Formula & System & Theory & Remark & ε(+2/0) − E$_{VBM}$ of bixbyite In$_{2}$O$_{3}$ [eV] \\
\hline
O interstitial near the amorphous Al$_{2}$O$_{3}$/bixbyite In$_{2}$O$_{3}$(001) interface & 0.0 Å into the amorphous Al2O3 from interface 2, bonded to 2 Al + 1 O at charge +2, bonded to 4 In at charge -2 & HISS & one site in one model; not converged with the cell's size; the same calculation in HSE06 missed its lab check & 1.77 \\